Computed values

step H2O* + Br* → HBr* + OH* on Mo(321) with a preadsorbed Br coverage of 6.3 nm⁻², surface cell area 1.11 nm² / harmonic transition-state theory on optB88-vdW//rev-vdW-DF2 (remark: the same calculation in rev-vdW-DF2 missed its lab check on clean surfaces' barriers; the saddle has no imaginary mode on a rigid slab; the saddle is mainly another motion than the bond's breaking) / base-10 logarithm of the per-site forward rate constant in s⁻¹ at 200 °C and unit coverages 5.0 / base-10 logarithm of the per-site forward rate constant in s⁻¹ at 300 °C and unit coverages 6.3 / base-10 logarithm of the per-site forward rate constant in s⁻¹ at 400 °C and unit coverages 7.2 / log10(k_rev/s⁻¹) at 300 °C, per site at unit coverages 9.3
the reaction Rh(acac)(cod)* → Rh(CH3C(O)CHC(CH2)O)(cod)* + H* on Rh(211) precovered with 5.6 CH3 per nm², 1.78 nm² cell, acac: acetylacetonate, cod: 1,5-cyclooctadiene / harmonic transition-state theory on optB88-vdW//rev-vdW-DF2 (remark: the same calculation in rev-vdW-DF2 missed its lab check on clean surfaces' barriers; may be too fast, as any rise to the separated fragments isn't counted) / log10 of the forward rate coefficient in s⁻¹ at 200 °C 3.7 / log10 of the forward rate coefficient in s⁻¹ at 300 °C 5.2 / log10 of the forward rate coefficient in s⁻¹ at 400 °C 6.3 / base-10 logarithm of the reaction probability per incident gas molecule at 300 °C, if not blocked by the layer -4.7
reaction Ru(CH3)Cp(CO)2* → Ru(CH3)Cp(CO)* + CO* on Ru(0001) precovered with 10.1 O per nm², surface cell area 1.59 nm² / harmonic transition-state theory on r2SCAN+rVV10//rev-vdW-DF2 (remark: the same calculation in rev-vdW-DF2 missed its lab check on clean surfaces' barriers; may be too fast, as any rise to the separated fragments isn't counted) / log10 of the forward rate coefficient in s⁻¹ at 200 °C 11.6 / log10 of the forward rate coefficient in s⁻¹ at 300 °C 11.9 / log10 of the forward rate coefficient in s⁻¹ at 400 °C 12.2 / base-10 logarithm of the reaction probability per incident gas molecule at 300 °C, if not blocked by the layer 0.0
the reaction acac* + N2H4* → Hacac* + NH2NH* on Ir(100), Hacac: acetylacetone (enol), acac: acetylacetonate / harmonic transition-state theory on rev-vdW-DF2 (remark: this method missed its lab check on barriers; the barrier may be too low, as DFT didn't follow the whole path) / base-10 logarithm of the per-site forward rate constant in s⁻¹ at 200 °C and unit coverages 5.8 / base-10 logarithm of the per-site forward rate constant in s⁻¹ at 300 °C and unit coverages 7.2 / base-10 logarithm of the per-site forward rate constant in s⁻¹ at 400 °C and unit coverages 8.1 / log10(k_rev/s⁻¹) at 300 °C, per site at unit coverages 5.4